DFT results

formula & space group & system & method & remark & result \\
\hline
zinc-blende InP & F-43m & vacancy of P, net spin 1 μB at charge +2 and 0 μB at charge +1 & HISS & one charge is never the lowest (negative U); one vibration describes it poorly; such barriers missed their lab check, and real ones can be far lower & classical capture barrier from the configuration-coordinate curves (hole capture at charge +1) 0.06 eV \\
quartz (SiO$_{2}$) & No. 154 & vacancy–P defect pair (V$_{O}$–P$_{Si}$), M$_{tot}$ = 0 μ_B at q = +3, M$_{tot}$ = 1 μ_B at q = +2, metastable state at q = +3 & HISS & the pair isn't bound at some charges; an unsure charge correction; the carrier changes its orbital on the way; from an extrapolated curve; such barriers missed their lab check, and real ones can be far lower & classical capture barrier from the configuration-coordinate curves (electron capture at charge +3) 1.10 eV \\
diamond cubic Si & Fd-3m & Pd on Si's site next to interstitial H, net spin 0 μB at charge +1 and 1 μB at charge 0 & DD-r²SCAN & the carrier changes its orbital on the way; from an extrapolated curve; such barriers missed their lab check, and real ones can be far lower & classical capture barrier from the configuration-coordinate curves (electron capture at charge +1) 1.40 eV \\
baddeleyite-type HfO$_{2}$ & - & C at an interstitial site (C$_{i}$), M$_{tot}$ = 1 μ_B at q = -3, M$_{tot}$ = 0 μ_B at q = -4, metastable state at q = -3 & r2SCAN meta-GGA & one charge is never the lowest (negative U); the same atoms are lower as another defect; such barriers missed their lab check, and real ones can be far lower & classical capture barrier from the configuration-coordinate curves (electron capture at charge -3) 0.01 eV; Marcus capture barrier (electron capture at charge -3) 0.01 eV \\
GaN & - & H–Ge defect pair (H$_{i}$–Ge$_{Ga}$), M$_{tot}$ = 1 μ_B at q = +1, M$_{tot}$ = 0 μ_B at q = 0, metastable state at q = +1 & HSE06 hybrid DFT & one charge is never the lowest (negative U); the pair isn't bound at some charges; such barriers missed their lab check, and real ones can be far lower & classical capture barrier from the configuration-coordinate curves (electron capture at charge +1) 0.11 eV; Marcus capture barrier (electron capture at charge +1) 0.14 eV; classical capture barrier from the configuration-coordinate curves (hole capture at charge 0) 0.04 eV; Marcus capture barrier (hole capture at charge 0) 0.01 eV \\
HfSiO4 & I41/amd & P on Si's site, net spin 1 μB at charge -4 and 0 μB at charge -5 & HSE06 hybrid DFT & it has rearranged away from the named sites; one charge is never the lowest (negative U); an unsure charge correction; one vibration describes it poorly; such barriers missed their lab check, and real ones can be far lower & classical capture barrier from the configuration-coordinate curves (electron capture at charge -4) 0.52 eV; Marcus capture barrier (electron capture at charge -4) 0.17 eV \\
CuAu-I ordered GaInAs$_{2}$ & - & As on the In site (As$_{In}$), net magnetization 0 μB (q = +2), 1 μB (q = +1) & HSE06 hybrid DFT & such barriers missed their lab check, and real ones can be far lower & classical capture barrier from the configuration-coordinate curves (electron capture at charge +2) 0.01 eV; Marcus capture barrier (electron capture at charge +2) 0.01 eV; classical capture barrier from the configuration-coordinate curves (hole capture at charge +1) 0.08 eV; Marcus capture barrier (hole capture at charge +1) 0.07 eV \\
ZrHfO$_{4}$ & No. 7 & Ga substitutional on Hf (Ga$_{Hf}$), net magnetization 0 μB (q = -1), 1 μB (q = -2) & HSE06 hybrid DFT & one charge is never the lowest (negative U); from an extrapolated curve; such barriers missed their lab check, and real ones can be far lower & classical capture barrier from the configuration-coordinate curves (electron capture at charge -1) 0.25 eV; Marcus capture barrier (electron capture at charge -1) 0.24 eV \\